[rVV10] monoclinic BiSb₁₁Te₁₂ in Pm, #6, near configuration: pair interaction energy E_int (negative values indicate attraction) = 0.000 eV
[hybrid DFT (HSE06)] rhombohedral SrIrRh₂Ga₄ intermetallic in R-3m, #166, (10-10) facet, 4.8 Å thin film (remark: doubtful: it includes the strain energy of another functional's geometry): surface formation energy = 1.42 J m-2
[PET-MAD-S 1.6 (machine-learned potential)] cubic magnesium indium nitride (Mg₆In₂N) in Fm-3m, #225: aggregate compressional wave velocity VP = 4.787 km s⁻¹, transverse elastic wave velocity in the polycrystal = 2.764 km s⁻¹, Debye temperature derived from elastic moduli = 342.4 K
[TPSS] tetragonal calcium ruthenium rhodium carbide (CaRuRhC₂) in I-4m2, #119, Pd at the Ru position, 1/5 substitution: D(E) averaged from about 0.4 eV below to about 0.4 eV above EF = 0.306 states/eV per atom
[HISS] tetragonal RuRhCo intermetallic in I4mm, #107, (110) facet, 9.3 Å thin film: calculated bandgap = 0.00 eV
[DFT (r2SCAN)] tetragonal palladium nickel germanide (PdNiGe) in P4/nmm, #129, Mo at the Ni position, 1/8 substitution: D(E) averaged from about 0.4 eV below to about 0.4 eV above EF = 0.435 states/eV per atom
[hybrid DFT (HSE06)] orthorhombic GaAl₂PSb₂ in Imm2, #44: CBM effective mass = 0.20 m0
[r2SCAN+D3(BJ)] monoclinic strontium yttrium gold selenide (SrYAuSe₃) in P2₁/m, #11: CBM effective mass = 0.26 m0
[DFT (r2SCAN)] hexagonal calcium palladium arsenide (CaPd₆As₄) in P-6m2, #187, neutral vacancy on the As sublattice (6-fold site), 33-atom supercell: D(E) averaged from about 0.4 eV below to about 0.4 eV above EF = 0.516 states/eV per atom
[hybrid DFT (HSE06)] HfWO4 in I41md, (100) surface, 10.2 Å film: D(E) averaged from about 0.2 eV below to about 0.2 eV above EF = 0.206 states/eV per atom
[r2SCAN+rVV10] rhombohedral Sc₈C₃N in R-3m, #166, neutral vacancy on the Sc sublattice (next to 3 C), 24-atom simulation cell, with respect to the elemental phases (remark: doubtful: it includes the strain energy of another functional's geometry): defect formation enthalpy ΔHf = 4.66 eV
[r2SCAN+SOC] monoclinic hafnium titanium niobium nitride (HfTi₄NbN₆) in Pm, #6, neutral vacancy on the N sublattice (next to 1 Nb and 5 Ti), 24-atom simulation cell, with respect to the elemental phases (remark: doubtful: it includes the strain energy of another functional's geometry): defect formation enthalpy ΔHf = 2.86 eV